Computed values

When Y₂NiSi₃ in Fmmm is calculated with r²SCAN, the shear modulus μ is 80.3 GPa, the Young's modulus of elasticity is 194 GPa, the negative ratio of transverse to axial strain is 0.21, the mass density is 4.81 g/cm3, the bulk modulus under hydrostatic loading is 108 GPa and the elastic anisotropy index Aᵁ is 0.18. When Pd6Ge2As in P-62m is calculated with r²SCAN, the shear modulus μ is 38.7 GPa, the Young's modulus of elasticity is 108 GPa, the negative ratio of transverse to axial strain is 0.39, the mass density is 10.4 g/cm3, the bulk modulus under hydrostatic loading is 159 GPa and the elastic anisotropy index Aᵁ is 2.6.